First-principles data

| Crystal | Space group | Functional | Result |
|---|---|---|---|
| C12H8Cl2N2Pb | C2/c, monoclinic | r2SCAN+rVV10 | hydrostatic pressure coefficient of the energy gap -98.3 meV/GPa; calculated band gap volume deformation potential 1.11 eV; calculated dE_g^dir/d ln V 1.11 eV; bulk modulus of elasticity 11.3 GPa |
| Ca2Ir4ZnAs3 | P-4m2, tetragonal | DFT-r2SCAN | average imaginary part of the interband relative permittivity (800–2500 nm) 31 |
| Ba2MgSn3 | Cm | DFT-r2SCAN | color coordinate L* 74; CIELAB a* (+ red, − green) -2; colour coordinate b* -1; chroma (C*_ab) 2 |
| Na2O2·8H2O | C2/c, monoclinic | r2SCAN+rVV10 | Pugh's ductility index (B/G) 2.47; speed of longitudinal sound waves 5.30 km/s; shear-wave speed c_s 2.71 km/s; average sound speed v_avg 3.04 km/s; Debye temperature (Θ_D) 456 K; amorphous limit of the lattice thermal conductivity 1.5 W m⁻¹ K⁻¹ |